DFT results

GGA-PBEsol run on ordered Zr₀.₅Ti₀.₅S₂ [P2₁/m, no. 11] finished: mean first-shell distance ⟨R⟩ for the S site = 2.535 Å
GGA-PBE run on Y₄Bi₂NbSbS₁₄ [C2/m, no. 12] finished: mean first-shell distance ⟨R⟩ for the S site = 2.663 Å
GGA-PBE run on CdHg₅S₆ [C2, no. 5] finished: mean first-shell distance ⟨R⟩ for the S site = 2.515 Å
GGA-PBEsol run on SnGeSb₄S₈ [Cm, no. 8] finished: mean first-shell distance ⟨R⟩ for the S site = 2.710 Å
GGA-PBEsol run on LiNbS₃ [C2/m, no. 12] finished: mean first-shell distance ⟨R⟩ for the S site = 2.476 Å
PBE+D3(BJ) run on Sb₂S₃ (antimony(III) sulfide) [C2/m, no. 12] finished: mean first-shell distance ⟨R⟩ for the S site = 2.728 Å
GGA-PBE run on InGaAl₂S₆ [Cm, no. 8] finished: mean first-shell distance ⟨R⟩ for the S site = 2.430 Å
rVV10 run on SnGeBi₄S₈ [C2/m, no. 12] finished: mean first-shell distance ⟨R⟩ for the S site = 2.887 Å